DFT results

Formula	Case	Functional	Remark	Quadrupole coupling C_Q of ¹⁷O [MHz]	Field-gradient asymmetry η
am-InGaZnO₄	O atom (of a hydroxyl; neighbours Ga at 1.88 Å (which has 4 O), Zn at 2.09 Å (5 O), Zn at 2.25 Å (5 O); H at 0.974 Å; 0.97 Å from the defect) at interstitial H (charge +1; as a hydroxyl; nearest metals Ga at 2.4 Å, Zn at 2.5 Å, Zn at 2.7 Å, Zn at 2.8 Å and Ga at 3.0 Å)	r2SCAN	such values missed their lab check; a learned potential made the glass	-6.09	0.87